Formula & Symmetry & Case & Method & Result \\
\hline
2H-AsGa & - & +1.5% biaxial strain in the (0001) plane & DFT (PBE) & energy relative to the unstrained cell 4.482 meV/atom; mean in-plane stress, positive in tension 2.091 GPa \\
LiCo2GaO4 & C2/m & +3% biaxial strain in the (001) plane & r2SCAN meta-GGA & energy relative to the unstrained cell 12.65 meV/atom; mean in-plane stress, positive in tension 6.048 GPa \\
GeBi2Te4 & - & sheet, +2% biaxial strain in its plane & DFT (PBE) & energy relative to the unstrained cell 5.339 meV/atom; mean in-plane stress, positive in tension 1.831 N/m \\
HfZrCl8 & P2 & +1.5% biaxial strain in the (001) plane & r2SCAN+D3(BJ) & energy relative to the unstrained cell 0.863 meV/atom; mean in-plane stress, positive in tension 0.519 GPa \\
monoclinic Al5CuNi2Ru2 & No. 10 & +2.4% uniaxial strain along [001], other dimensions held & PET-OMat-S (machine-learned potential) & energy relative to the unstrained cell 5.764 meV/atom; uniaxial stress, positive in tension 5.812 GPa \\
InGaAs2 & P3m1 & -1.5% biaxial strain in the (0001) plane & DFT-LDA & energy relative to the unstrained cell 5.394 meV/atom; mean in-plane stress, positive in tension -2.255 GPa \\
ZrNb2TaSi8 & C222 & +3.6% biaxial strain in the (001) plane & PET-OMAD-S (machine-learned potential) & energy relative to the unstrained cell 42.74 meV/atom; mean in-plane stress, positive in tension 11.99 GPa \\
trigonal GeO8Si3 & No. 143 & +1.6% uniaxial strain along [0001], other dimensions held & MACE-MPA-0 (machine-learned potential) & energy relative to the unstrained cell 2.832 meV/atom; uniaxial stress, positive in tension 3.379 GPa \\
monoclinic Co3Ni2Si10 & No. 12 & +1% uniaxial strain along [001] & GFN1-xTB (tight binding) & energy relative to the unstrained cell 0.585 meV/atom; uniaxial stress, positive in tension 1.284 GPa \\
NaLiTaNbO6 & R3 & +3% biaxial strain in the (11-20) plane, other dimensions held & DFT (PBE) & energy relative to the unstrained cell 12.05 meV/atom; mean in-plane stress, positive in tension 5.310 GPa \\
monoclinic InN4ScY2 & No. 12 & +2% biaxial strain in the (100) plane & DFT (PBE) & energy relative to the unstrained cell 11.82 meV/atom; mean in-plane stress, positive in tension 6.946 GPa \\
orthorhombic CuO4V & No. 74 & +3% uniaxial strain along [001] & DFT (PBE) & energy relative to the unstrained cell 0.165 meV/atom; uniaxial stress, positive in tension 0.556 GPa \\
tetragonal GeSi2Sn & No. 115 & -1% biaxial strain in the (001) plane & GFN1-xTB (tight binding) & energy relative to the unstrained cell 1.415 meV/atom; mean in-plane stress, positive in tension -0.852 GPa \\
monoclinic As3SbTa5 & No. 8 & +1% biaxial strain in the (001) plane & CHGNet 0.3.0 (machine-learned potential) & energy relative to the unstrained cell 0.928 meV/atom; mean in-plane stress, positive in tension 0.744 GPa \\
trigonal GeN2Zn & No. 156 & +0.8% uniaxial strain along [11-20] & DFT-LDA & energy relative to the unstrained cell 0.480 meV/atom; uniaxial stress, positive in tension 1.696 GPa \\
tetragonal LaLiO8W2 & No. 82 & -2% biaxial strain in the (001) plane & PET-OMAD-S (machine-learned potential) & energy relative to the unstrained cell 4.181 meV/atom; mean in-plane stress, positive in tension -2.830 GPa \\